With r²SCAN+rVV10, we obtain for the reaction Ru(dmbd)(CO)3 → Ru(dmbd)(CO)2* + CO* (dissociative adsorption; dmbd = 2,3-dimethylbutadiene) on clean (110) surface of Mo (1.12 nm² slab cell) (remark: not checked against measurements) an adsorption energy before reaction, E(adsorbed) − E(separated) of -5.59 eV, a reaction energy relative to the separated reactants of -5.58 eV and a reaction energy ΔE, separated reactants → product, at the most favorable site found of -5.93 eV.

Calculations on the reaction H(g) + Br* → HBr(g) (abstraction by a radical) at a surface Si atom on Br-terminated Si(111) (1.15 nm² slab cell) with HSE06-D3(BJ)//r²SCAN+rVV10 (remark: not checked against measurements) yield an adsorption energy before reaction, E(adsorbed) − E(separated) of -0.32 eV, a reaction energy with both reactants and products at infinite separation of -0.32 eV, an energy change from separated reactants to products still adsorbed on the surface of -0.69 eV and a product desorption energy of 0.37 eV.

With ωB97M-V//r²SCAN+rVV10, we obtain for the ligand transfer F* + HI → I* + HF, which hands I to a top Zr atom (originally bonded to 6 F) on β-ZrF4(100) (1.54 nm² cell) (remark: not checked against measurements) an E_ads of the reactant prior to reaction (more negative = stronger binding) of -0.60 eV, an energy of the separated products relative to the separated reactants of 0.42 eV, a reaction energy with products still adsorbed, relative to the separated reactants of -0.06 eV and an E_des of the gaseous product of 0.48 eV.

Calculations on the reaction N-SiH2(NEt2)* + H → N-SiH2(NEtCHMe)* + H2 (hydrogen abstraction by a radical; following N-H* + SiH2(NEt2)2 → N-SiH2(NEt2)* + HNEt2; the grafted Si is bonded to one NH of the surface) on NH₂/NH-terminated β-Si₃N₄(0001) (6.0 NH₂ nm⁻², 6.0 NH nm⁻²) (1.50 nm² slab cell) with ωB97M-V//r²SCAN+rVV10 (remark: not checked against measurements) yield an adsorption energy before reaction, E(adsorbed) − E(separated) of 0.20 eV, a reaction energy with both reactants and products at infinite separation of -0.49 eV, an energy change from separated reactants to products still adsorbed on the surface of -0.53 eV and a product desorption energy of 0.04 eV.

With r²SCAN+rVV10, we obtain for the etch step (*O)3HfF + HF(g) → (*O)2HfF2···*OH (HF adding across the Hf-O back bond; Hf in place of the reacting Si atom) on α-cristobalite SiO2(101) with 4.9 single silanols per nm² (1.63 nm² cell) (remark: not checked against measurements) an E_ads = E(surface + reactant) − E(surface) − E(reactant) of -0.95 eV, a reaction energy from separated reactants to product of -0.96 eV and a ΔE_rxn (separated reactants → product, best site found) of -1.40 eV.

With r²SCAN+rVV10, we obtain for the ligand transfer F* + SiCl4 → Cl* + SiFCl3, which hands Cl to a top Al atom (originally bonded to 6 F; already with 2 Cl in place of as many F) on sixfold-coordinated site on the α-AlF₃ (011̄2) surface (lateral cell area of 1.92 nm²) (remark: not checked against measurements) an E_ads of the reactant prior to reaction (more negative = stronger binding) of -0.67 eV.

Calculations on the etch step NF3(g) → F (on 1 Al) + NF2 (on 1 O) (NF3 breaking its N-F bond) on bare α-Al2O3(0001) (1.37 nm² cell) with rev-vdW-DF2//r²SCAN+rVV10 (remark: not checked against measurements) yield an E_ads of the reactant prior to reaction (more negative = stronger binding) of -0.46 eV and a reaction energy from the separated reactants to the product of -1.76 eV.

With ωB97M-V//r²SCAN+rVV10, we obtain for the reaction O-H* + GaMe3 → O-GaMe2* + CH4 (first ligand exchange) on hydroxylated β-Ga₂O₃(010) with 5.8 terminal and 5.8 bridging OH/nm² (1.37 nm² slab cell) (remark: not checked against measurements) an adsorption energy before reaction, E(adsorbed) − E(separated) of -1.08 eV, a reaction energy with both reactants and products at infinite separation of -2.02 eV, an energy change from separated reactants to products still adsorbed on the surface of -2.23 eV and a product desorption energy of 0.22 eV.

With r²SCAN+rVV10, we obtain for the reaction SiH3CH3(g) → SiH2CH3* + H* (dissociative adsorption; SiH2CH3 goes to the C atom and H to the Si atom) at an atom of a step's edge and a top atom bonded to it (bare C and bare Si) on stepped 4H-SiC(0001) surface with bilayer steps, H-terminated except at the reaction site (2.62 nm² slab cell) (remark: not checked against measurements) an adsorption energy before reaction, E(adsorbed) − E(separated) of -0.67 eV and a reaction energy relative to the separated reactants of -2.64 eV.

With r²SCAN+rVV10, we obtain for the ligand transfer F* + GeCl4 → Cl* + GeFCl3, which hands Cl to a top Hf atom (originally bonded to 5 F and 3 O) on surface-fluorinated monoclinic HfO₂(1̄11) (F coverage: 18.3 atoms/nm²) (lateral cell area of 1.31 nm²) (remark: not checked against measurements; the starting site has a lower form; the surface is metastable, as it has a lower form) an E_ads of the reactant prior to reaction (more negative = stronger binding) of -0.49 eV, a reaction energy with products still adsorbed, relative to the separated reactants of 0.18 eV and a ΔE_rxn (separated reactants → separated products, lowest-energy surface configuration found) of 0.50 eV.

With HSE06-D3(BJ)//r²SCAN+rVV10, we obtain for the reaction Si2H6(g) → Si2H5* + H* (dissociative adsorption; Si2H5 goes to the Ga atom and H to the Si atom) at the two atoms of one dimer (bare Si and bare Ga) on clean Si(001)-(2×1) (2.36 nm² slab cell) (remark: not checked against measurements; its electronic state is in doubt) an adsorption energy before reaction, E(adsorbed) − E(separated) of -0.72 eV and a reaction energy ΔE, separated reactants → product, at the most favorable site found of -2.07 eV.

Calculations on the reaction SiH3CH3(g) → SiH2CH3* + H* (dissociative adsorption; SiH2CH3 goes to the Ge atom and H to the Si atom) at two bonded surface atoms (bare Si and bare Ge) on Si(110) surface with its remaining dangling bonds terminated by H (1.25 nm² slab cell) with HSE06-D3(BJ)//r²SCAN+rVV10 with a CCSD(T) cluster correction (remark: not checked against measurements) yield an adsorption energy before reaction, E(adsorbed) − E(separated) of -0.50 eV and a reaction energy relative to the separated reactants of -2.19 eV.